Simulation summary

rhombohedral Nb2V3Si (niobium vanadium silicide) (R-3m) / DFT-r2SCAN / average atomic basin volume of niobium from Bader analysis 16.4 Å³ / average atomic basin volume of vanadium from Bader analysis 12.5 Å³ / average atomic basin volume of silicon from Bader analysis 17.7 Å³